Within DFT (r2SCAN), Gd3Ga5O12 (P-3m1) is found to have a largest atom-resolved magnetic moment of 6.84 μ_B, a spontaneous magnetization of 0.00 T and an E(lowest non-FM order) − E(FM) of -6 meV per magnetic atom.
Mn₇SF₁₂ (No. 1) was studied in r2SCAN+U+rVV10, where its magnetic moment per atom equals 0.25 Bohr magnetons per atom.
Mo2Mn3Si (P63/mmc) was studied in DFT-PBEsol, where its calculated energy gap equals 0.00 eV.
Within GLLB-SC, BaAgAs (No. 194) is found to have a calculated minimum direct gap minus fundamental gap from GLLB-SC of 0.00 eV.